Calculated properties

* molybdite (MoO3), ion: H, by: interstitial, directions: 3: a search for hops corrected in HSE06 (with a learned potential, which alone relaxed some or all structures) energy barrier for interstitial hydrogen migration in three dimensions with the HSE06 hybrid functional 0.42 eV
* BaLa3Ru7IrB8 in P-1: r2SCAN meta-GGA enthalpy of formation -0.6 eV/atom
* Gd4Pt2N in Fd-3m: r2SCAN meta-GGA D_calc 11.59 g/cc, energy relative to competing phases 67 meV per atom, cohesive energy 5.81 eV/atom, D(EF) 0.56 per eV per atom
* K24Ir8O33 in Fmm2: r²SCANh mean atomic volume 18 Å3/atom
* Hf16Ta2CdGa4C12Bi4 in P2/m: r2SCAN meta-GGA calculated electronic band gap 0.0 eV
* K2CaBr4 in Pbam: r²SCAN+rVV10 incompressibility 19 GPa
* FeGa3 in P4_2/mnm: r²SCAN+rVV10 net spin moment 0.0 μ_B/atom
* Pd2IrSiTe2 in Pnma: r2SCAN meta-GGA net spin moment 0.0 μ_B/atom
* Cd27Be6Ga2S35 in P1, gap: own, wavelength: 589, thickness: 500: r²SCAN with independent particles and r²SCANh's gap, at long wavelengths index of refraction n(λ → ∞) at the independent-particle level 2.40, long-wavelength birefringence in the independent-particle approximation 0.022
* MnTiO4 in P2_12_12: r2SCAN meta-GGA enthalpy of formation -2.6 eV/atom
* Cs2UO4 in Cmmm: r²SCAN+rVV10 D_calc 6.37 g/cc, energy relative to competing phases 35 meV per atom, cohesive energy 5.56 eV/atom; vs expt.: Cs2UO4 (tetragonal, I4/mmm): density 6.6 g/cm³ (298 K)
* KPbBiTeO6 in P2_1: r²SCANh calculated electronic band gap 2.9 eV